We ran r2SCAN+rVV10 on MgMoO4 in C2/c and found that its first-order pressure coefficient of the electronic gap is -57.0 meV/GPa, its theoretical change in band gap per unit volumetric strain is 2.35 eV, its theoretical slope of the minimum direct gap vs. ln(V/V0) is 2.33 eV and its bulk modulus is 41.2 GPa.